Computed values

When monoclinic Ag1 S4 Sb1 Tl2 [Cc, No. 9] is calculated with r2SCAN+rVV10, the volume is 27 Å³ per atom.
When orthorhombic B2 Re1 V1 [Amm2, No. 38] is calculated with DFT-PBE, the volume is 10 Å³ per atom.
When orthorhombic Be2 Li1 N2 Na1 [Aea2, No. 41] is calculated with DFT-r2SCAN, the volume is 11 Å³ per atom.
We ran DFT-r2SCAN on tetragonal Ba6 O1 Sr4 [P-4, No. 81] and found that its volume is 58 Å³ per atom.